Simulation summary

Crystal	Symmetry	System	Method	Remark	ΔE<sub>sub</sub> [eV]
Fe<sub>2</sub>TeSO<sub>8</sub>F<sub>2</sub>	C2	substitutional magnesium on the iron site (Mg<sub>Fe</sub>), 1 out of 4	r2SCAN+rVV10	doubtful: it includes the strain energy of another functional's geometry	-1.59